[r²SCAN] Au2 Mg1 O16 S4 (Fdd2, #43): Pugh's ductility index (B/G) = 1.92, compressional wave velocity = 4.22 km/s, transverse wave speed cT = 2.34 km/s, mean sound velocity vm = 2.60 km/s, characteristic Debye temperature Θ = 324 K, κph,min = 0.86 W/m-K
[r²SCAN] Co1 Ni2 Rh9 (P4/mmm, #123): Co 3d orbital occupancy per atom = 7.5, EF-referenced center of mass of the occupied Co 3d partial DOS = -3.00 eV, Ni 3d orbital occupancy per atom = 8.7, EF-referenced center of mass of the occupied Ni 3d partial DOS = -2.21 eV, Rh 4d orbital occupancy per atom = 8.2, EF-referenced center of mass of the occupied Rh 4d partial DOS = -3.01 eV